Computed values

tetragonal Ba1 Ge2 Rh2 (space group #139), r2SCAN structure / LAK / resistivity–mean free path product for transport along a, constant-λ approximation: 36.6 ×10⁻¹⁶ Ω m² / resistivity–mean free path product for transport along c, constant-λ approximation: 24.1 ×10⁻¹⁶ Ω m² / ρ_0λ from the directionally averaged conductivity in the constant-mean-free-path approximation: 31.2 ×10⁻¹⁶ Ω m²
α-cristobalite SiO2(101) with 4.9 single silanols per nm², reaction O-H* + SiH(NMe2)3 → O-SiH(NMe2)2* + HNMe2 (first ligand exchange), 1.63 nm² cell / rev-vdW-DF2//r2SCAN+rVV10 (remark: not checked against measurements) / adsorption energy before reaction, E(adsorbed) − E(separated): -0.86 eV / reaction energy from separated reactants to separated products: -1.09 eV / reaction energy ΔE, separated reactants → separated products, at the most favorable site found: -1.14 eV / reaction energy to the adsorbed product state, referenced to the separated reactants, before desorption: -1.33 eV / product desorption energy: 0.24 eV
P at the bcc Mo Σ5 (310)[001] symmetric tilt GB, substituting on the most open Mo site, one solute atom per 0.78 nm² / r²SCAN (remark: this method missed its lab check) / segregation energy ΔE_seg from a bulk Mo substitutional site (negative if bound): -0.95 eV
AlN (wurtzite), Lu content 33.3% of cation sites, (0001) film at +3% biaxial strain, one quasi-random Al32Lu16N48 cell / PBEsol (remark: not checked against measurements) / v_L along c at constant D: 6.22 km s⁻¹
InGaZnO4 in the amorphous phase, O atom (bonded to 2 In and 1 Ga; 3.62 Å from the defect) at an O vacancy holding one H (charge +1; as H on metal; the missing O was bonded to 2 In and 1 Zn; nearest metals In at 2.0 Å, In at 2.2 Å, Zn at 2.6 Å, Ga at 3.4 Å and Ga at 3.6 Å) / r²SCAN (remark: such values missed their lab check; a learned potential made the glass; includes a lasting rearrangement of the glass) / ¹⁷O NMR quadrupolar coupling parameter C_Q: 6.07 MHz / EFG tensor asymmetry: 0.33
reactant complex of the gas-phase reaction HfCpCl3 + cyclo[NHSiH2NHSiH2] → Hf(NHSiH2NHSiH2Cl)CpCl2, singlet; second reactant: a molecular model of a silazane ring of two Si; surface modeled: silicon nitride / PBE0-D3(BJ)//ωB97X-D3(BJ) (remark: not checked against measurements; a structure keeps a stray imaginary mode) / relative enthalpy at 298 K (vs. separated reactants): -60.2 kJ mol⁻¹
ZB Zn0.67Mg0.33O containing 8.33% beryllium (cation basis), stress-free, one quasi-random Zn28Mg16Be4O48 cell / r2SCAN+rVV10 / effective coordination number of zinc: 4.0 / average bond distance of Zn to its bonded neighbors: 1.967 Å / effective coordination number of magnesium: 4.0 / average bond distance of Mg to its bonded neighbors: 1.957 Å / effective coordination number of beryllium: 4.0 / average bond distance of Be to its bonded neighbors: 1.699 Å
rutile TiO2 with 4 Ge for Ti in 8 formula units, one quasi-random cell, stress-free, space group Cm, the ideal rutile cell's axes a ≤ b / PBEsol on r2SCAN+rVV10 geometries (remark: this method missed its lab check) / optical dielectric constant ε_opt (E ∥ a): 5.70 / high-frequency dielectric constant along b: 5.70 / ε^∞_cc: 6.64
O + Tc system (two neutral atoms in free space), lowest electronic state found, head-on collision, by centre-of-mass energy / scalar-relativistic CCSD(T) (remark: not checked against measurements) / r_min(E = 1 eV): 1.299 Å / r_min(E = 3 eV): 1.257 Å / r_min(E = 10 eV): 1.159 Å / r_min(E = 30 eV): 1.014 Å / r_min(E = 100 eV): 0.821 Å / r_min(E = 300 eV): 0.642 Å
β-Si3N4, phosphorus dopant on a nitrogen site, 6h N site, charge +1, 1 unpaired electron, no free-carrier scattering, 1e20 defects/cm³, averaged over directions / PBEsol (partly with r2SCAN force constants) + T-matrix and Boltzmann transport (remark: the same calculation in r2SCAN missed its lab check on dopants that give free carriers; the defect's scattering is probably a little low; leaves out scattering by the defect's spin or reorientation; this method makes the pure crystal's conductivity far too high; rough, as an atom is too loosely held to be harmonic) / κ_lat at room temperature with boundary scattering (L = 20 nm): 16.7 W/(m K) / κ_lat at room temperature with boundary scattering (L = 100 nm): 30.1 W/(m K) / κ_lat at room temperature with boundary scattering (L = 1000 nm): 44.7 W/(m K)
single molybdenum adatom on Ru(0001) whose surface layer is a quarter Co / RPBE (remark: the same calculation in r2SCAN+rVV10 missed its lab check on metal adatoms; the added element's arrangement is assumed) / E_b of the adatom relative to the free atom (negative = bound): -4.817 eV
proton bound to O at the head-to-tail 90° domain wall on (011) in polar orthorhombic (Pca21) HfO2, a twin that exchanges b and c, by the operation (a,c,b), charge +1, defect at (0.25, 0.75, 0.25) of the non-polar parent's cell, O site 3-fold in one domain and 4-fold in the other, one defect per 74 Å² of wall / r2SCAN+rVV10 (remark: the proton changes its anion as the wall passes; the defect changes its form as the wall passes) / shortest H bond length at the most stable site at the domain wall: 0.97 Å / Bader charge on H at the lowest-energy domain-wall site: 0.57 e
gaseous IrMe, name: methyliridium / CCSD(T)//ωB97X-D3(BJ) (remark: not checked against measurements) / ionization energy without geometry relaxation: 8.35 eV / first adiabatic ionization energy: 8.33 eV / EA_v: 1.16 eV / adiabatic electron affinity (AEA): 1.21 eV / vertical detachment energy of the anion: 1.20 eV
gaseous ZrH4⁺, doublet, rearranged, cation of: zirconium tetrahydride / ωB97X-D3(BJ) / zero point energy (ZPE): 0.762 eV / minimum harmonic frequency ω_min: 388 1/cm / maximum harmonic vibrational wavenumber: 3341 1/cm
polar orthorhombic (Pca21) Hf0.5Zr0.5O2 with Sc on 6.25% of the cation sites and compensating vacancies on 1.56% of the O sites, (001) film at 0% biaxial strain, one quasi-random Hf15Zr15Sc2O63 cell, uniform polarization reversal with oxygen crossing the cation planes, through Pbcm / r²SCAN (remark: the same calculation in r2SCAN+rVV10 missed its lab check; real films switch at far lower fields) / ideal coercive field from the steepest point of the switching energy profile, forward: 17.7 MV/cm / intrinsic E_c from the steepest slope of the path (backward): 17.5 MV/cm
orthorhombic Ca1 Pd1 Sn1 (space group #62), r2SCAN structure, axes b < a < c / LAK + Boltzmann transport with a constant relaxation time (remark: the same calculation in r2SCAN missed its lab check on Hall coefficients for a constant mean free path) / 295 K ordinary Hall coeff. (low field, B along a, − for electrons, + for holes): 2.63 ×10⁻¹⁰ m³/C / 295 K ordinary Hall coeff. (low field, B along b, − for electrons, + for holes): -2.13 ×10⁻¹⁰ m³/C / low-field ordinary Hall coefficient R_H at 295 K for B ∥ c: -1.44 ×10⁻¹⁰ m³/C / direction-averaged ordinary low-field Hall coefficient R_H at 295 K (negative for electrons): -0.313 ×10⁻¹⁰ m³/C
perovskite SrTiO3 with 3 Ca for Sr in 8 formula units, one quasi-random cell, stress-free, space group Pm, pseudocubic axes a ≤ b ≤ c / PBEsol (remark: the same calculation in r2SCAN+rVV10 missed its lab check; the perovskite cell's tilts and polarity may come from its cation order; the cell is polar, so this may be a frozen ferroelectric's response; omits the quantum motion that keeps real SrTiO3 non-polar) / soft-mode frequency along the a axis: 52 1/cm / soft-mode frequency ω_s in the b direction: 81 1/cm / ω_soft (E ∥ c): 69 1/cm / soft-mode dielectric strength normalised to the sum over all polar phonons (E ∥ a): 0.90 / fractional soft-mode contribution to ε_ion along b: 0.20 / proportion of the ionic dielectric response along c arising from the soft phonon: 0.12
one ruthenium atom adsorbed on the bare (001) face of β-phase Mo2N / transition-state theory on RPBE with rev-vdW-DF2's prefactor (remark: the same calculation in r2SCAN+rVV10 missed its lab check on barriers) / surface-diffusion hop rate per path, lowest-barrier direction, 25 °C: 0.015 s⁻¹ / surface-diffusion hop rate per path, lowest-barrier direction, 100 °C: 9.8 s⁻¹ / surface-diffusion hop rate per path, lowest-barrier direction, 250 °C: 16000 s⁻¹ / surface-diffusion hop rate per path, lowest-barrier direction, 400 °C: 990000 s⁻¹
BMe3 adsorbed on hydroxylated monoclinic HfO2(-111), with 2.3 terminal OH and 2.3 bridging OH per nm², coverage 0.76 per nm², intact / RPBE-D3//r2SCAN+rVV10 (remark: not checked against measurements) / adsorption energy E_ads (negative = exothermic): -0.76 eV
the gas-phase dissociative ionization e⁻ + TiF2(NH2) → TiF2⁺ + NH2 + 2 e⁻ / B2GP-PLYP-D3(BJ)//ωB97X-D3(BJ) (remark: not checked against measurements) / thermodynamic energy threshold E_thr at 0 K: 11.97 eV
gaseous Sn(acac)2⁺, doublet, cation of: bis(acetylacetonato)tin / ωB97X-D3(BJ) / q_Hirshfeld(Sn): 0.74 e / Hirshfeld charge on each acetylacetonato ligand: 0.13 e / spin population (Hirshfeld) of the tin atom: 0.63 / Hirshfeld spin population on each acetylacetonato ligand: 0.18
missing O atom with 2 H atoms added, near the boundary of amorphous HfO2 on amorphous In2O3, 5.4 Å into the amorphous HfO2 from interface 1 / HSE06 (remark: one site in one model; this method missed its lab check) / Fermi-contact term A_iso for Hf-177, atom of highest spin density, q = +1: 595.4 MHz
TiO2:Sc,Ta (rutile, 4 Sc_Ti + 4 Ta_Ti in 8 f.u.), lowest arrangement found, stress-free, space group P-421m, the ideal rutile cell's axes a ≤ b, single domain at 0 K and fixed strain / r2SCAN+rVV10 with PBEsol's Born charges and ε∞ (remark: this method missed its lab check; undoped rutile TiO2 comes out much too soft) / b-axis relative permittivity between −1 and +1 MV/cm: 35.6 / b-axis polarization induced by an electric field of 1 MV/cm: 3.06 μC cm⁻² / energy storage density at 1 MV/cm along b: 1.53 J/cm³
cubic Ni (space group #225), interstitial nitrogen, ferromagnetic, most stable site, N next to 6 Ni, N taken from N2 gas / PBEsol on rescaled RPBE geometries (remark: the same calculation in RPBE missed its lab check on heats of solution) / energy of solution ΔE_sol (ZPE not included): 0.43 eV / solution energy including RPBE zero-point energy: 0.46 eV